SrCr(PO4)2 [C2/m, no. 12] by r2SCAN + SOC → orbital moments (spins along [1 0 0.85], Cr) -0.048 μB, orbital moments (spins along [−0.72 0 1], Cr) -0.030 μB
BaMn3As3 [P63/m, no. 176] by r2SCAN + SOC → orbital moments (spins along c, Mn) 0.017 μB, orbital moments (spins along c, As) 0.002 μB, orbital moments (spins along a, Mn) 0.018 μB, orbital moments (spins along a, As) -0.001 μB
Ni2RuRh3 [Fddd] by r2SCAN + SOC → orbital moments (spins along c, Ru) 0.011 μB, orbital moments (spins along b, Ni) 0.049 μB, orbital moments (spins along b, Ru) 0.007 μB
CrTiTe4 [C2/m, no. 12] by r2SCAN + SOC → orbital moments (spins along b, Cr) 0.031 μB, orbital moments (spins along b, Ti) 0.011 μB, orbital moments (spins along [−0.63 0 1], Cr) 0.035 μB, orbital moments (spins along [−0.63 0 1], Ti) 0.010 μB
LuMn2Ge2 [I4/mmm, no. 139] by r2SCAN + SOC → orbital moments (spins along [0 −0.94 1], Lu) -0.004 μB, orbital moments (spins along [0 −0.94 1], Mn) 0.012 μB, orbital moments (spins along a, Mn) 0.014 μB
GdScV2O8 [I-4m2, no. 119] by r2SCAN + SOC → orbital moments (spins along c, Gd) 0.015 μB, orbital moments (spins along a, Gd) 0.013 μB
Tl2MnSnTe4 [I-42m, no. 121] by r2SCAN + SOC → orbital moments (spins along c, Mn) 0.026 μB, orbital moments (spins along a, Mn) 0.028 μB
CsGd(SO4)2 [P-3, no. 147] by r2SCAN + SOC → orbital moments (spins along c, Gd) 0.016 μB, orbital moments (spins along a, Gd) 0.016 μB